DFT results

WMnB (Pnma, no. 62) by r²SCAN => μ0H_a (r2SCAN, self-consistent) 6.1 T, self-consistent magnetic hardness factor κ at the r2SCAN level 2.09, upper bound on (BH)_max from self-consistent r2SCAN 97 kJ/m³, magnetisation μ_0M computed with the r²SCAN functional 0.70 T